First-principles data

stannite-type Cu2SiTe4Zn by HSE06 -> calculated minimum direct band gap 1.11 eV; vs observed: band gap = 1.47 eV (stannite, 300 K, direct)
Ag3Ba2InSn4 [C2], (1 1 3) facet by r2SCAN -> specific surface energy 0.58 J m-2
AlSSi [R-3m] by first-order quasi-harmonic phonons in HSE06+D3 (with r2SCAN's k-mesh correction) (remark: relaxed again to a c axis 9% shorter than its try's) -> coefficient of linear thermal expansion αb along b at room temperature calculated with the HSE06 hybrid functional 3.6 10⁻⁶/K, axial TEC (1/c)(dc/dT) at room temperature from HSE06 6.2 10⁻⁶/K
Ga4Mg3O9 [P-1] by HSE06 -> calculated minimum direct band gap 4.13 eV, crystallographic density Dx 4.17 g/cm3, formation energy with respect to competing phases 125 meV atom⁻¹
AgLaOTe [P4/nmm], temperature: 900, bands: hse06, carriers: holes, doping: 19 by perturbation theory (r2SCAN) -> AMSET input high-frequency relative permittivity 7.5
calcite-type BGaO3 by r2SCANh -> low-frequency dielectric constant 9.7
RuY3 [Pnma] by r2SCAN -> total magnetic moment per atom 0.00 Bohr magnetons per atom
LiZnPS4 [I-4] by r2SCAN -> modulus of rigidity (G) 17 GPa, modulus of elasticity 43 GPa
monoclinic Cu2SiS3 [Cc] by r2SCAN -> lattice contribution to the thermal conductivity at room temperature, maximized over direction (Boltzmann equation, r2SCAN functional) 5.05 W/mK
HfMoN [P4/nmm] by phonons alone in r2SCAN, at 300 K -> electronic mean free path ℓ at room temperature calculated with r²SCAN 9.1 nm
B3 BeS by time-dependent r2SCAN -> main EELS peak energy (TDDFT) 21.5 eV
Al2F6Hf [P-3m1] by HSE06+D3 -> calculated electronic band gap 0.00 eV
B4TaY [P6/mmm] by r2SCAN -> hyperbolic bandwidth 0.00 eV, CIELAB chroma C*ab 3, CIE L* 77, CIELAB red–green component 1, colour coordinate b* 3, plasma energy (minimum over polarisation directions) 3.69 eV
OSe4Zn5 [I-4m2] by r2SCAN -> crystallographic density Dx 5.47 g/cm3, formation energy with respect to competing phases 91 meV atom⁻¹, E_coh 2.95 eV atom⁻¹
IO3 [P-1] by r2SCAN+D4 -> modulus of rigidity (G) 20 GPa, modulus of elasticity 53 GPa
Mg3MoN4 [Pmn2_1] by DD-r2SCANH with spin-orbit coupling -> calculated electronic band gap 4.92 eV